Computed values

AgSbO3 in Fd-3m was studied in r²SCAN, where its formation energy equals -1.15 eV per atom.
MgFeIn4O8 in P222_1 was studied in r²SCAN+U, where its formation energy equals -1.99 eV per atom.
Within r²SCAN, Mn2ZnSb2 in Amm2 is found to have a formation energy of 0.04 eV per atom.
TaNb4Mn4P4 in I4/m was studied in r²SCAN, where its formation energy equals -0.79 eV per atom.
BeMnSiO4(OH) in P21/c was studied in r²SCAN, where its formation energy equals -2.41 eV per atom.
Ba2SrGe2 in R-3 was studied in r²SCAN, where its formation energy equals -0.64 eV per atom.
Within r²SCAN+rVV10, Zn4As2Se in P4/mmm is found to have a formation energy of -0.14 eV per atom.
Within r²SCAN+rVV10, GeSeS in P-4 is found to have a formation energy of -0.35 eV per atom.